When a single Co adatom on Cu(111) with Mo in a quarter of its top layer is calculated with GGA-PBEsol (remark: functionals disagree on its spin; the added element's arrangement is assumed), the energy change when the adatom swaps with a surface atom is -1.169 eV.